## monoclinic C1 Ge4(110) surface (C2/m), slab thickness = 7.2 Å
GGA-PBEsol results
mean distance to the nearest neighbour: 2.074 Å
distance between the film's outermost nuclei: 7.249 Å
shortest distance between two atoms: 1.981 Å

## rhombohedral P1 Sr2(10-11) surface (R-3m), slab thickness = 11.2 Å
r²SCAN results
mean distance to the nearest neighbour: 2.953 Å
distance between the film's outermost nuclei: 8.750 Å
shortest distance between two atoms: 2.888 Å

## tetragonal Bi1 Cs1 Mg1(100) surface (P4/nmm), slab thickness = 10.0 Å
BLYP+D3(BJ) results
electron affinity: 1.70 eV

## Cu1 Pd3, slab model of the (0001) surface, t ≈ 9 Å, outermost Cu atoms replaced with Au
SOGGA results
work function: 5.33 eV